{"formula": "[Ce(C2H6O2)(H2O)6]³⁺ complex in water", "case": "square antiprismatic, doublet, ligand bound by 2 alcohol OH, protonated at coordinated alcohol O ×2; ligand, in any protonation state: ethylene glycol", "xc": "B3LYP-D4/C-PCM with 12 explicit outer waters", "mean bond length from Ce to the ligand's alcohol OH [Å]": 2.623, "mean bond length from Ce to water [Å]": 2.556, "number of hydrogen bonds donated to the outer waters": 14, "number of hydrogen bonds accepted from the outer waters": 3}